Simulation summary

Task: estimate the DFT-r2SCAN result for C1 N2 Nb2 Ta4 (C2).
Answer: average distance d$_{avg}$ from Ta to the 3 nearest atoms 2.164 Å and average distance d$_{avg}$ from Nb to the 3 nearest atoms 2.175 Å